Computed values

| Formula | Space group | Method | Band gap by r2SCAN with spin-orbit coupling [eV] | Topological band gap by r2SCAN [eV] |
|---|---|---|---|---|
| tetragonal Bi2 Mg1 Sr1 | I4/mmm, #139 | r²SCAN with spin-orbit coupling | 0.00 | 0.00 |
| HfCuGeAs | P4/nmm | r²SCAN with spin-orbit coupling | 0.00 | 0.00 |